{"formula": "m-HfO2(001) on a-SiO2", "case": "O vacancy with 2 Al in place of 2 Hf beside it (charge 0; 1.3 Å into the monoclinic HfO2 from the interface; nearest its centre are O at 2.1 Å, Al at 2.2 Å and Al at 2.3 Å) in a stack", "xc": "PBEsol on HSE06 geometries", "remark": "atoms' shifts narrowly missed their lab check; one small model of the interface", "defect-induced initial-state O 1s CLS of a single atom at 2.1 Å from the centre of the defect [eV]": -0.05, "mean defect-induced initial-state ΔEB(O 1s) over 2 atoms 2.4 Å from the defect's centre (3rd highest of 3 groups there) [eV]": -0.24, "defect-induced O 1s BE shift without final-state effects (one atom 2.4 Å from the defect center, 2nd highest signed value of the 3 site types there) [eV]": -0.04, "initial-state O 1s BE shift due to the defect for the atom with the highest of 3 distinct values 2.4 Å from its center [eV]": 0.19, "defect-induced initial-state Si 2p CLS of a single atom at 3.0 Å from the centre of the defect [eV]": -0.03, "defect-induced ΔEB(O 1s) (initial state, one atom 3.1 Å from the defect center, lower of 2 distinct values there) [eV]": -0.27}
{"formula": "amorphous HfO2 film on amorphous InGa3Zn2O8", "case": "Si on Ga's site with added H (charge +2; 1.8 Å into the amorphous InGa3Zn2O8 from the interface; nearest its centre are O at 0.9 Å, H at 1.7 Å and Si at 1.7 Å) in a stack", "xc": "PBEsol on HSE06 geometries", "remark": "atoms' shifts narrowly missed their lab check; one small model of the interface; includes a wider rearrangement of the stack", "defect-induced initial-state O 1s CLS of a single atom at 0.9 Å from the centre of the defect [eV]": 0.68, "defect-induced initial-state O 1s CLS of a single atom at 2.3 Å from the centre of the defect [eV]": 0.22, "defect-induced initial-state O 1s CLS of a single atom at 2.4 Å from the centre of the defect [eV]": 1.77, "defect-induced initial-state Ga 2p CLS of a single atom at 2.5 Å from the centre of the defect [eV]": 0.85, "defect-induced initial-state O 1s CLS of a single atom at 2.6 Å from the centre of the defect [eV]": 0.48, "defect-induced initial-state O 1s CLS of a single atom at 2.8 Å from the centre of the defect [eV]": 0.62}
{"formula": "SiO2 on (001) silicon", "case": "Si dangling bond (backed by three Si, a model of the Pb1 centre) with added O (charge 0; spin moment 1 μB; 0.6 Å into the Si from the interface; nearest its centre are O at 0.8 Å, Si at 0.8 Å and Si at 2.3 Å) in a stack", "xc": "PBEsol on HSE06 geometries", "remark": "atoms' shifts narrowly missed their lab check; one small model of the interface; the defect has rebonded away from its first site", "defect-induced initial-state O 1s CLS of a single atom at 3.9 Å from the centre of the defect [eV]": 0.06, "defect-induced initial-state Si 2p CLS of a single atom at 4.0 Å from the centre of the defect [eV]": 0.05, "defect-induced initial-state O 1s CLS of a single atom at 4.1 Å from the centre of the defect [eV]": 0.00, "defect-induced initial-state O 1s CLS of a single atom at 4.2 Å from the centre of the defect [eV]": -0.03, "defect-induced initial-state Si 2p CLS of a single atom at 4.3 Å from the centre of the defect [eV]": -0.03}
{"formula": "SiO2/Si3N4 stack", "case": "interstitial O (charge +1; spin moment 1 μB; 0.6 Å into the amorphous Si3N4 from the interface; nearest its centre are O at 0.0 Å, Si at 1.6 Å and Si at 1.6 Å) in a stack", "xc": "PBEsol on HSE06 geometries", "remark": "atoms' shifts narrowly missed their lab check; one small model of the interface", "defect-induced initial-state O 1s CLS of a single atom at 3.7 Å from the centre of the defect [eV]": 0.24, "defect-induced initial-state Si 2p CLS of a single atom at 3.9 Å from the centre of the defect [eV]": 0.31}
{"formula": "amorphous HfO2 on amorphous In2O3", "case": "O vacancy with 2 N in place of 2 O beside it (charge +6; 1.3 Å into the amorphous In2O3 from the interface; nearest its centre are O at 2.1 Å, In at 2.3 Å and O at 2.4 Å) in a stack", "xc": "PBEsol on HSE06 geometries", "remark": "atoms' shifts narrowly missed their lab check; one small model of the interface; includes a wider rearrangement of the stack; an unsure alignment; atoms move off their sites", "defect-induced initial-state O 1s CLS of a single atom at 3.2 Å from the centre of the defect [eV]": 0.39, "defect-induced initial-state O 1s CLS of a single atom at 3.3 Å from the centre of the defect [eV]": 3.76, "defect-induced initial-state O 1s CLS of a single atom at 3.7 Å from the centre of the defect [eV]": 0.14, "defect-induced initial-state O 1s CLS of a single atom at 4.2 Å from the centre of the defect [eV]": 0.45, "defect-induced initial-state Hf 4f CLS of a single atom at 4.4 Å from the centre of the defect [eV]": 0.11, "defect-induced initial-state In 3d CLS of a single atom at 4.4 Å from the centre of the defect [eV]": 0.94}
{"formula": "amorphous-Al2O3/β-Ga2O3(-201) stack", "case": "O vacancy (charge 0; 0.8 Å into the β-Ga2O3 from the interface; nearest its centre are Ga at 1.5 Å, Ga at 1.9 Å and Ga at 2.3 Å) in a stack", "xc": "PBEsol on HSE06 geometries", "remark": "atoms' shifts narrowly missed their lab check; one small model of the interface; the glass has partly ordered", "defect-induced ΔEB(O 1s) (initial state, one atom 2.9 Å from the defect center, lower of 2 distinct values there) [eV]": -0.02, "initial-state O 1s BE shift due to the defect for the atom with the higher of 2 distinct values 2.9 Å from its center [eV]": 0.26, "defect-induced ΔEB(O 1s) (initial state, one atom 3.0 Å from the defect center, lower of 2 distinct values there) [eV]": -0.28, "initial-state O 1s BE shift due to the defect for the atom with the higher of 2 distinct values 3.0 Å from its center [eV]": 0.18, "mean defect-induced chemical shift of the oxygen 1s binding energy (initial state, 3 atoms at 3.1 Å from the defect centre) [eV]": 0.00, "defect-induced initial-state Al 2p CLS of a single atom at 3.1 Å from the centre of the defect [eV]": 0.03}
{"formula": "Mo(110)/a-Al2O3/Mo(110) stack with 6.2 extra O atoms per nm²", "case": "La on Mo's site (0.6 Å outside the electrode's outer plane; nearest its centre are La at 0.0 Å, O at 2.3 Å and O at 2.4 Å) in a stack", "xc": "PBEsol on r2SCAN geometries", "remark": "atoms' shifts narrowly missed their lab check; one small model of the interface; the stack has a lower, rebuilt form", "defect-induced initial-state O 1s CLS of a single atom at 2.3 Å from the centre of the defect [eV]": -0.35, "defect-induced initial-state O 1s CLS of a single atom at 2.4 Å from the centre of the defect [eV]": -0.08, "defect-induced initial-state O 1s CLS of a single atom at 2.5 Å from the centre of the defect [eV]": -0.13, "defect-induced initial-state Mo 3d CLS of a single atom at 2.8 Å from the centre of the defect [eV]": -0.16, "defect-induced ΔEB(Mo 3d) (initial state, one atom 3.0 Å from the defect center, lower of 2 distinct values there) [eV]": -0.29, "initial-state Mo 3d BE shift due to the defect for the atom with the higher of 2 distinct values 3.0 Å from its center [eV]": -0.13}
{"formula": "a-HfO2/1L-WS2 heterostructure", "case": "O dangling bond (backed by three Hf) (charge -1; 1.6 Å into the amorphous HfO2 from the interface; nearest its centre are O at 0.0 Å, Hf at 2.1 Å and Hf at 2.2 Å) in a stack", "xc": "PBEsol on HSE06+D3(BJ) geometries", "remark": "atoms' shifts narrowly missed their lab check; one small model of the interface", "initial-state O 1s BE shift due to the defect for the atom with the higher of 2 distinct values 2.6 Å from its center [eV]": -0.14, "defect-induced initial-state O 1s CLS of a single atom at 2.7 Å from the centre of the defect [eV]": -0.27, "defect-induced initial-state O 1s CLS of a single atom at 3.0 Å from the centre of the defect [eV]": -0.24, "defect-induced initial-state S 2p CLS of a single atom at 3.2 Å from the centre of the defect [eV]": -0.23, "defect-induced initial-state O 1s CLS of a single atom at 3.4 Å from the centre of the defect [eV]": -0.12, "defect-induced initial-state O 1s CLS of a single atom at 3.8 Å from the centre of the defect [eV]": -0.13}